Computed values

When Y6P3As2Bi (space group C2/m) is calculated with PET-OMat-S (machine-learned potential), the mean atomic volume is 25 A^3/atom.